Computed values

r²SCAN run on KPbOF (F-43m) finished: distance from the electrons' edge to the other spin's = 0.00 eV, electrons' distance to the next band at their edge = 0.87 eV, holes' least distance to the next band, among the states near their edge = 0.00 eV, hole mass in the lightest direction = 33.63 mₑ, hole mass in the heaviest direction = 33.63 mₑ, distance from the holes' edge to the other spin's = 0.00 eV
a calculation of effective masses (r²SCAN on HSE06's structure, without spin-orbit coupling) run on rhombohedral HfO6Pb2Sn (R3, no. 146) finished: distance from the electrons' edge to the other spin's = 0.00 eV, electrons' distance to the next band at their edge = 1.63 eV, holes' least distance to the next band, among the states near their edge = 0.31 eV, hole mass in the lightest direction = 1.24 mₑ, hole mass in the heaviest direction = 1.30 mₑ, distance from the holes' edge to the other spin's = 0.00 eV
r²SCAN run on hexagonal Al3GaN4 (P63mc, no. 186) finished: distance from the electrons' edge to the other spin's = 0.00 eV, electrons' distance to the next band at their edge = 1.99 eV, holes' least distance to the next band, among the states near their edge = 0.00 eV, hole mass in the lightest direction = 0.58 mₑ, hole mass in the heaviest direction = 3.20 mₑ, distance from the holes' edge to the other spin's = 0.00 eV
a calculation of effective masses (r²SCAN on HSE06's structure, without spin-orbit coupling) run on Be2Si3CN4 (P-4m2) finished: distance from the electrons' edge to the other spin's = 0.00 eV, electrons' distance to the next band at their edge = 0.00 eV, holes' least distance to the next band, among the states near their edge = 0.00 eV, hole mass in the lightest direction = 0.59 mₑ, distance from the holes' edge to the other spin's = 0.00 eV, holes' distance to the next band at their edge = 0.99 eV
r²SCAN run on KLiMgTe2 (I-4m2) finished: distance from the electrons' edge to the other spin's = 0.00 eV, electrons' distance to the next band at their edge = 0.58 eV, holes' least distance to the next band, among the states near their edge = 0.20 eV, hole mass in the lightest direction = 0.36 mₑ, hole mass in the heaviest direction = 1.60 mₑ, distance from the holes' edge to the other spin's = 0.00 eV
a calculation of effective masses (r²SCAN on HSE06's structure, without spin-orbit coupling) run on monoclinic BGaLi2S4 (Pc, no. 7) finished: distance from the electrons' edge to the other spin's = 0.00 eV, electrons' distance to the next band at their edge = 0.28 eV, holes' least distance to the next band, among the states near their edge = 0.07 eV, hole mass in the lightest direction = 0.44 mₑ, hole mass in the heaviest direction = 2.51 mₑ, distance from the holes' edge to the other spin's = 0.00 eV
a calculation of effective masses (r²SCAN on HSE06's structure, without spin-orbit coupling) run on orthorhombic BLiS4Zn2 (Pnma, no. 62) finished: distance from the electrons' edge to the other spin's = 0.00 eV, electrons' distance to the next band at their edge = 0.61 eV, holes' least distance to the next band, among the states near their edge = 0.00 eV, hole mass in the lightest direction = 0.92 mₑ, hole mass in the heaviest direction = 1.41 mₑ, distance from the holes' edge to the other spin's = 0.00 eV
r²SCAN run on NaLi5MgTe4 (Pmmn) finished: distance from the electrons' edge to the other spin's = 0.00 eV, electrons' distance to the next band at their edge = 0.01 eV, holes' least distance to the next band, among the states near their edge = 0.00 eV, hole mass in the lightest direction = 0.84 mₑ, hole mass in the heaviest direction = 1.69 mₑ, distance from the holes' edge to the other spin's = 0.00 eV